Computed values

Task: estimate the rev-vdW-DF2 result for Mn in place of one Cu atom 2.5 Å below the Cu(110) surface.
Answer: signed vertical distance of Mn above the clean slab's top atoms -2.43 Å, displacement Δr of Mn from its nominal lattice site 0.04 Å, d_min(Mn–Cu) 2.47 Å, Bader charge on Mn 0.55 e, change in the slab's magnetic moment 4.0 μB and maximum host-atom displacement 0.04 Å

Task: estimate the rev-vdW-DF2 result for Mn substituting for one Ir atom in the outermost plane of stepped Ir(211).
Answer: signed vertical distance of Mn above the clean slab's top atoms 0.04 Å, displacement Δr of Mn from its nominal lattice site 0.07 Å, d_min(Mn–Ir) 2.63 Å, Bader charge on Mn 0.75 e, change in the slab's magnetic moment 3.4 μB and maximum host-atom displacement 0.05 Å